When Bi incorporated on the Sb sublattice (site 4 of 6) in Ga2Al2AsSb3 (space group No. 8) (on 1 of 18 sublattice sites) is calculated with DFT-r2SCAN, the theoretical HOMO-LUMO gap is 0.000 eV.
When a neutral H vacancy (site 3 of 5) in InNH5OF4 (space group No. 2) (24-atom host supercell) is calculated with DFT-HSE06, the theoretical HOMO-LUMO gap is 3.964 eV, the total spin moment per cell is 1 Bohr magnetons and the largest local spin magnetic moment μ_spin is 0.650 Bohr magnetons.
We ran DFT-PBEsol on Cd incorporated on the Mn sublattice (site 1 of 2) in CoMn2TiO6 (space group No. 146) (on 1 of 8 sublattice sites) (remark: doubtful: the moment doesn't fit the electron count, so bands are partly filled on this k-mesh) and found that its theoretical HOMO-LUMO gap is 0.000 eV.
When a neutral As-on-Al antisite defect in Ga6AlBAs8 (space group No. 6) (64-atom host supercell) is calculated with r²SCAN+D3(BJ), the theoretical HOMO-LUMO gap is 0.000 eV.
We ran SOGGA11-X on Cs2OsO2F4 (space group No. 12) and found that its theoretical HOMO-LUMO gap is 5.650 eV.
When Sn incorporated on the Ga sublattice (next to 1 In and 3 Se) in InGaSe2 (space group No. 187) (on 1 of 12 sublattice sites) is calculated with HSE06+D3(BJ), the theoretical HOMO-LUMO gap is 0.000 eV and the largest local spin magnetic moment μ_spin is 0.163 Bohr magnetons.
When a neutral Ge vacancy (next to 1 C) in Ge4Si3C3 (space group No. 8) (30-atom host supercell) is calculated with DFT-HSE06 (remark: doubtful: the moment doesn't fit the electron count, so bands are partly filled on this k-mesh), the theoretical HOMO-LUMO gap is 0.000 eV, the total spin moment per cell is 1 Bohr magnetons and the largest local spin magnetic moment μ_spin is 0.322 Bohr magnetons.
We ran TASK on CoPtF6 (space group No. 163) and found that its theoretical HOMO-LUMO gap is 0.721 eV.
When Br incorporated on the S sublattice (site 2 of 3) in NaAlP2S6 (space group No. 43) (on 1 of 24 sublattice sites) is calculated with DFT (LDA), the theoretical HOMO-LUMO gap is 0.345 eV.
When a neutral U vacancy in UMnO4 (space group No. 74) (24-atom host supercell) is calculated with DFT-HSE06, the theoretical HOMO-LUMO gap is 0.000 eV, the total spin moment per cell is 14 Bohr magnetons and the largest local spin magnetic moment μ_spin is 3.616 Bohr magnetons.
We ran r²SCAN+rVV10 on Mg substituting for Se (site 1 of 3) in ZrSe3 (space group P21/m) (1 in 24) and found that its theoretical HOMO-LUMO gap is 0.000 eV.
When P substituting for S (3-fold site) in Sb2STe2 (space group Cm) (1 in 6) is calculated with rev-vdW-DF2, the theoretical HOMO-LUMO gap is 0.000 eV.